First-principles data

Crystal  Case  Functional  Remark  Result
free-standing (001) slab of monoclinic (P21/c) ZrO2 with 6 cation layers  2×1 cell with bare faces: 2 Dy substituted for Zr, 1 V_O, 54 Å² cell, dopant layer = 2nd cation layer from the surface  r2SCAN+rVV10  not checked against measurements; includes a lasting rearrangement of the host  doping energy per Dy atom, bixbyite Dy2O3 source and m-ZrO2 sink -0.066 eV per Dy; doping-induced change in the vacuum level difference (dopant-side surface minus opposite surface) -0.56 eV
perovskite BaZrO3:Sn (2 Sn_Zr per 8 f.u.)  one quasi-random cell, stress-free, space group Cmcm, pseudocubic axes a ≤ b ≤ c, single domain at 0 K and fixed strain  PBEsol  not checked against measurements; its symmetry isn't settled  effective k value along c over ±1 MV/cm 43.9; polarization change ΔP along c under an applied field of 1 MV/cm 3.79 μC/cm2; energy stored per unit volume in a 1 MV/cm field parallel to c 1.88 J/cm³